First-principles data

Q: What does r2SCAN+U give for cubic Ni2TiO4 (space group Fd-3m, no. 227)?
A: The E_hull (compound itself excluded from the hull) is 3 meV atom⁻¹.

Task: estimate the r2SCAN+rVV10 result for monoclinic Tl6Cd2Br3Cl7 (space group Cm, no. 8).
Answer: E_hull (compound itself excluded from the hull) 46 meV atom⁻¹